Formula & Case & Theory & d(Si–Si) at the TS (bond formed) [Å] & d(Cl–Si) at the TS (bond formed) [Å] & TS bond length of the Si–Cl bond that is cleaved [Å] & Lower bound on the imaginary frequency of the transition state [cm⁻¹] \\
\hline
bare silicon (001) wafer surface, 2×1 reconstructed & reaction SiHCl3(g) → SiHCl2* + Cl* (dissociative adsorption; the two halves go to the two atoms of one dimer) at whichever two nearby dimer atoms give the lowest path (bare Si and bare Si), cell cross-section 2.36 nm² parallel to the surface & r2SCAN+rVV10 & 3.04 & 2.39 & 2.16 & 88 \\